Al₂TeSe (R3m) / hybrid DFT (HSE06) / calculated energy band gap 1.56 eV
TiGeO₄ (Cmmm) / DFT (PBEsol) / θ_D from elastic constants 752.4 K
NbMoS₂Se₂ (P3m1) / SCAN / density of states N(E) averaged over approximately E_F ± 0.2 eV 0.452 states/eV per atom
Ti₄CdSnC₂ (P6̄m2) / DFT (LDA) / D_calc 6.532 g cm⁻³ / mean NN distance 2.306 Å / a-axis lattice constant 3.082 Å / c 13.80 Å / mean bond length between the Ti site and its 3 nearest neighbours 2.095 Å
Mo₂CoNi (Pmmm) / PET-OMat-S (machine-learned potential) / heat of formation 0.01 eV per atom
Rb₂Fe₂O₃F₂ (C2/m) / PBE+U / net magnetic moment μ 0.00 Bohr magnetons per atom
elpasolite Cs2LiLaCl6 (Fm-3m), at 1.5 GPa / DFT (PBE) / V/N 29.8 Å³ per atom
TiPtSi (Pnma), (001)-plane biaxial strain: -1.5% / DFT (PBEsol) / distance from Pt to its farthest first-shell neighbor 3.002 Å / ε_zz (z normal to the (001) plane) 1.194 %